## amorphous SiO₂ with 4.1×10¹⁴ OH/cm², reaction O-H* + Hf(NO3)4 → O-Hf(NO3)3* + HNO3 at a full inhibitor layer of acetic acid (bound by AcOH + OH* → C2H3O2* + H2O; 3.4 per nm²), 1.45 nm² supercell
rev-vdW-DF2//r2SCAN+rVV10 results
remark: not checked against measurements; one patch of a glass that a learned potential made; the slab has a lower form
E_TS relative to the separated reactants: 0.44 eV
reaction barrier from the adsorbed state: 1.70 eV
shift of the transition-state energy by the inhibitor, inhibited less uninhibited surface, each at its best site: 0.69 eV
reaction energy before product desorption, relative to the separated reactants: 0.42 eV
overall reaction energy, separated reactants to separated products: 0.11 eV